Task: estimate the vdW-DF-cx result for In substituting for Ti in corundum-type Ti2O3 in R-3c (1 in 16).
Answer: density of states within about 0.4 eV of the Fermi level 0.561 states/eV per atom

Task: estimate the r2SCAN+rVV10 result for a Zr_Ta center in TaW7 in P4/mmm, #123 (1-in-4 replacement).
Answer: density of states within about 0.4 eV of the Fermi level 0.369 states/eV per atom